Computed values

| formula | symmetry | case | theory | remark | surface energy σ [J/m^2] |
|---|---|---|---|---|---|
| ScRh16Pt7(001) surface | Cm | - | r2SCAN | - | 2.35 |
| m-Ni4B3(53-1) surface | - | no spin | RPBE | - | 1.88 |
| Al8SbAs7 | F-43m | (100) surface | r2SCAN | - | 1.12 |
| BiAu3(NO2)4(NO3)16(11-1) surface | P-1 | - | r²SCAN+rVV10 | - | 0.24 |
| Mg2CdSeS2(100) surface | Cmc2_1 | - | r2SCAN | - | 0.48 |
| Li2ZnSnS4 | I-42m | (101) surface | r²SCAN+rVV10 | - | 0.74 |
| ScWSi(11-20) surface | P-62m | - | LDA | - | 2.37 |
| AgCd2InS4 | Pmn21 | (110) surface | r²SCAN+rVV10 | - | 0.46 |
| KSbTe2(10-17) surface | R-3m | - | r2SCAN | - | 0.24 |
| Gd15Cu16SbO48(010) surface | Cm | - | r2SCAN | - | 1.53 |
| AgCuGa2O4(20-21) surface | P-6m2 | - | r2SCAN | may be polar | 1.07 |
| Hf3AuN(130) surface | Cmcm | - | r2SCAN | - | 1.87 |
| orthorhombic lanthanum ferrite(121) surface | - | - | r²SCAN+U | perhaps lowered by a distortion | 1.15 |
| Hf3S | Cmcm | (021) surface | r2SCAN | - | 1.78 |
| Nd5Bi4Te(001) surface | I4/m | - | r²SCAN+rVV10 | - | 0.65 |
| Ti5Sn4(10-11) surface | P6_3/mcm | - | r2SCAN | - | 1.27 |
| Y2GaSn(111) surface | P2_1/m | - | r²SCAN+rVV10 | - | 1.17 |
| Ti2NiAl3(103) surface | P4/mmm | no spin | r2SCAN | - | 1.89 |
| LiMgPtAl | F-43m | (111) surface | PBEsol | - | 1.06 |
| Zr3ZnGa3(001) surface | Cmcm | - | r2SCAN | - | 1.62 |
| YNiZn(102) surface | Pnma | no spin | r2SCAN | - | 1.40 |
| BiIn3Te2 | I4/mmm | (110) surface | r²SCAN+rVV10 | - | 0.40 |
| V5CAs3(0001) surface | P6_3/mcm | - | r2SCAN | - | 1.16 |
| V3Sn | Cmcm | (130) surface | r2SCAN | - | 1.71 |